Calculated properties

formula & space group & system & method & result \\
\hline
calcite-type GaBO$_3$ & - & carriers: electrons & a thermal average over PBEsol's bands (fitted to HSE06's) & electrons' conductivity mass on HSE06's bands 0.592 mₑ \\
LiBaP & No. 194 & - & a thermal average over PBEsol's bands (fitted to HSE06's) & electrons' conductivity mass on HSE06's bands 0.438 mₑ \\
CsSrBr$_3$ & No. 62 & carriers: electrons & a thermal average over PBEsol's bands (fitted to HSE06's) & electrons' conductivity mass on HSE06's bands 0.367 mₑ \\
WS$_2$ & No. 160 & - & a thermal average over PBEsol's bands (fitted to HSE06's, with spin-orbit coupling) & electrons' conductivity mass on HSE06's bands 0.472 mₑ \\
Li$_2$CaSiO$_4$ & No. 121 & - & a thermal average over PBEsol's bands (fitted to HSE06's) & electrons' conductivity mass on HSE06's bands 0.508 mₑ \\
AgCuGa$_2$O$_4$ & No. 187 & - & a thermal average over PBEsol's bands (fitted to HSE06's) & electrons' conductivity mass on HSE06's bands 0.477 mₑ \\
MgCd$_2$S$_3$ & No. 36 & - & a thermal average over PBEsol's bands (fitted to HSE06's) & electrons' conductivity mass on HSE06's bands 0.233 mₑ \\
HgCd$_2$S$_3$ & No. 9 & - & a thermal average over PBEsol's bands (fitted to HSE06's) & electrons' conductivity mass on HSE06's bands 0.149 mₑ \\
Ag$_2$GaAlS$_4$ & No. 82 & - & a thermal average over PBEsol's bands (fitted to HSE06's) & electrons' conductivity mass on HSE06's bands 0.232 mₑ \\
chalcopyrite MgSnAs2 & I-42d & - & a thermal average over PBEsol's bands (fitted to HSE06's) & electrons' conductivity mass on HSE06's bands 0.106 mₑ \\
Sr$_2$SnSe$_2$S$_2$ & No. 40 & - & a thermal average over PBEsol's bands (fitted to HSE06's, with spin-orbit coupling) & electrons' conductivity mass on HSE06's bands 0.426 mₑ; holes' conductivity mass on HSE06's bands 1.953 mₑ \\
Sr3CaO4 & Pm-3m & - & a thermal average over PBEsol's bands (fitted to HSE06's) & electrons' conductivity mass on HSE06's bands 0.560 mₑ \\
NaInCl$_4$ & No. 12 & - & a thermal average over PBEsol's bands (fitted to HSE06's) & electrons' conductivity mass on HSE06's bands 0.545 mₑ \\
Zn$_4$TeSe$_2$S & No. 121 & - & a thermal average over PBEsol's bands (fitted to HSE06's) & electrons' conductivity mass on HSE06's bands 0.151 mₑ \\
Ca$_2$CdP$_2$ & No. 36 & - & a thermal average over PBEsol's bands (fitted to HSE06's, with spin-orbit coupling) & electrons' conductivity mass on HSE06's bands 0.423 mₑ; holes' conductivity mass on HSE06's bands 0.517 mₑ \\
Ca$_3$SnTe$_4$ & No. 123 & - & a thermal average over PBEsol's bands (fitted to HSE06's, with spin-orbit coupling) & electrons' conductivity mass on HSE06's bands 0.138 mₑ; holes' conductivity mass on HSE06's bands 0.098 mₑ \\
RbNa$_2$NbO$_4$ & No. 121 & - & a thermal average over PBEsol's bands (fitted to HSE06's) & electrons' conductivity mass on HSE06's bands 0.650 mₑ \\
Al$_5$As$_3$Se$_3$ & No. 8 & carriers: both & a thermal average over PBEsol's bands (fitted to HSE06's) & electrons' conductivity mass on HSE06's bands 0.382 mₑ \\
BaO$_3$ & No. 41 & - & a thermal average over PBEsol's bands (fitted to HSE06's, with spin-orbit coupling) & electrons' conductivity mass on HSE06's bands 1.177 mₑ \\
2H-SnS2 & P-3m1 & - & a thermal average over PBEsol's bands (fitted to HSE06's) & electrons' conductivity mass on HSE06's bands 0.462 mₑ \\